First-principles data

formula, symmetry, case, method, remark, result
trigonal Co₂AlSi₂, P3̄m1, +3% biaxial strain in the (0001) plane, HSE, -, computed bandgap 0.00 eV
trigonal ReMo₃S₄Se₂Te₂, P3m1, -, r2SCAN+D3(BJ), -, lowest optical phonon frequency at Γ (imaginary shown as negative) 17.16 1/cm
tetragonal La₂BiO₂, I4/mmm, +2.25% shear strain between [001] and [100], r²SCAN, without LO-TO splitting, highest optical phonon frequency at Γ 431 1/cm
rhombohedral La₅C, R3̄m, -, r2SCAN+SOC, -, N(E) within ~0.2 eV of EF 0.986 states/eV per atom
trigonal CaLaCu₂As₂, P3̄m1, -, HSE, -, computed bandgap 0.00 eV
cubic Ag₇In, Fm3̄m, -, HSEsol+SOC, -, N(E) within ~0.2 eV of EF 0.160 states/eV per atom
Ca4TeSI2, P2/m, on the lattice of Ba4TeSI2, PET-OMat-S (machine-learned potential), -, lowest optical phonon frequency at Γ (imaginary shown as negative) -63.98 1/cm
monoclinic Pb₃SSe₂, C2/m, -, HSE, -, atomic volume 28.4 A^3/atom
cubic SrCa₃Cu, Pm3̄m, -, PET-OMAD-S (machine-learned potential), without LO-TO splitting, highest optical phonon frequency at Γ 209 1/cm
rhombohedral CaGa₂As₂O₇, R32, -, LDA, doubtful: it includes the strain energy of another functional's geometry, formation energy -2.11 eV per atom
tetragonal Mo₂Al₃, P4/m, -, PET-MAD-S 1.6 (machine-learned potential), without LO-TO splitting, highest optical phonon frequency at Γ 421 1/cm
orthorhombic Ba₃SrHf₄O₁₂, Amm2, +2.4% biaxial strain in the (001) plane, PET-MAD-S 1.6 (machine-learned potential), -, atomic volume 14.9 A^3/atom